DFT results

| Formula | Symmetry | Case | Theory | Result |
|---|---|---|---|---|
| monoclinic ZrSrC$_4$ | C2/m | - | SevenNet-0 (machine-learned potential) | bulk modulus 98 GPa |
| TiO$_2$-II | Pbcn | +1% strain along the [001] axis, no transverse cell relaxation | MACE-MPA-0 (machine-learned potential) | energy relative to the unstrained cell 1.107 meV/atom; uniaxial stress, positive in tension 3.315 GPa |
| orthorhombic Sn$_2$Ag$_3$Li$_3$ | Pmm2 | - | PBE | formation energy -0.26 eV/atom |
| orthorhombic Al$_2$GaAs$_3$ | Imm2 | - | r2SCAN | computed band gap 1.79 eV |